| Compound | Symmetry | Theory | Remark | Calculated VBM–CBM gap [eV] |
|---|---|---|---|---|
| NbO4V | P21/c | r2SCAN+U | - | 1.26 |
| LaMg2P3Zn | P63/mmc | r2SCAN | - | 0.80 |
| AsNiRh | P4/nmm | r2SCAN | - | 0.00 |
| Br2H6MgN2 | Pnma | r2SCAN+rVV10 | - | 4.88 |
| strontium thioaluminate (SrAl2S4) | Fddd | r2SCAN | - | 4.16 |
| Li14N6O3P2 | P-3 | r2SCAN | - | 4.40 |
| Rb2NaHoF6 | I4/m | r2SCAN | 4f levels left out | 7.63 |
| terbium(III) phosphate (TbPO4) | I41/amd | r2SCAN | 4f levels left out | 6.68 |